Computed values

1. SnGeSi2O8 (Pmmm, no. 47), uniaxial [010] strain of +2.4%, laterally clamped: PBEsol hole eff. mass (directional harmonic avg.) 1.425 m_e, energy relative to the unstrained structure 7.664 meV atom⁻¹, σ_uniaxial (tensile > 0) 11.04 GPa
2. ordered Mg0.25Zn0.75O (Pmm2, no. 25), +0.8% uniaxial deformation along [100]: r2SCAN (remark: doubtful) hole eff. mass (directional harmonic avg.) 0.718 m_e
3. PbBi2ZrO6 (R32), at 6 GPa: PBE hole eff. mass (directional harmonic avg.) 0.680 m_e
4. MoO3, ultrathin sheet, biaxial in-plane strain ε = +0.75%: PBE hole eff. mass (directional harmonic avg.) 1.267 m_e, energy relative to the unstrained structure 0.747 meV atom⁻¹, average in-plane stress (tensile positive) 0.995 N/m
5. GeSc2Se2Te2 (I-4m2, no. 119), (001) biaxial strain, ε = +1%: PBE hole eff. mass (directional harmonic avg.) 0.293 m_e
6. Ga4TeSe2S (P3m1, no. 156): PBEsol+D3(BJ) hole eff. mass (directional harmonic avg.) 0.269 m_e
7. Al3In2BN6 (Cm, no. 8): LDA (remark: doubtful) hole eff. mass (directional harmonic avg.) 0.680 m_e
8. murdochite-type MnMg6O8: PBEsol (remark: doubtful) hole eff. mass (directional harmonic avg.) 5.927 m_e
9. Al12P6BiSb4As (Cm): LDA hole eff. mass (directional harmonic avg.) 0.217 m_e
10. Li2NbBiO6 (R-3), +3% uniaxial strain along [0001], other dimensions held: PBE hole eff. mass (directional harmonic avg.) 2.280 m_e
11. Pb2ZnPdO6 (R3, no. 146): PBE hole eff. mass (directional harmonic avg.) 1.457 m_e
12. TiO2-II: r2SCAN hole eff. mass (directional harmonic avg.) 1.536 m_e [measured: TiO2 (anatase, I41/amd): hole mass 0.8 m_e]
13. InNaO2 (R-3m, no. 166), uniaxial [11-20] strain of +2%, laterally clamped: LAK (remark: doubtful) hole eff. mass (directional harmonic avg.) 1.738 m_e
14. BeCd2S2Se (P3m1, no. 156): PBE hole eff. mass (directional harmonic avg.) 0.364 m_e, VRH shear modulus G 14.63 GPa, isotropic Young's modulus in the Voigt–Reuss–Hill (VRH) scheme 40.33 GPa, elastic tensor component C11 64.55 GPa, elastic tensor component C12 47.71 GPa
15. NbTaLa2O8 (P2, no. 3), uniaxial [001] strain of +1%, laterally clamped: PBEsol hole eff. mass (directional harmonic avg.) 1.899 m_e, energy relative to the unstrained structure 0.820 meV atom⁻¹, σ_uniaxial (tensile > 0) 2.480 GPa
16. La2YAl3O9 (P4/mmm), +0.75% biaxial strain in the (001) plane: PBEsol (remark: doubtful) hole eff. mass (directional harmonic avg.) 0.905 m_e
17. Al2LuScO6 (I-42m, no. 121): r2SCAN hole eff. mass (directional harmonic avg.) 1.091 m_e
18. cubic AgCs2SbCl6, applied [110]–[001] shear of +1.8%: PBEsol (remark: doubtful) hole eff. mass (directional harmonic avg.) 0.365 m_e
19. GaScYN3 (Imm2, no. 44): LDA (remark: doubtful) hole eff. mass (directional harmonic avg.) 0.454 m_e
20. ordered Sn0.5Si0.5C (P3m1, no. 156), ordering with P3m1 symmetry, 38% of pairs unlike: PBE+D3 hole eff. mass (directional harmonic avg.) 0.507 m_e
21. β-SiBr4, (100) biaxial strain, ε = +1.5%: LDA hole eff. mass (directional harmonic avg.) 2.103 m_e
22. ZnMgH3F (Amm2, no. 38): r2SCAN hole eff. mass (directional harmonic avg.) 0.655 m_e
23. InBN2 (P3m1), on the lattice of GaBN2: SCAN hole eff. mass (directional harmonic avg.) 0.648 m_e
24. Ga6ZnSiN8 (P-42m, no. 111), applied [110]–[001] shear of +1.2%: AM05 (remark: doubtful) hole eff. mass (directional harmonic avg.) 0.503 m_e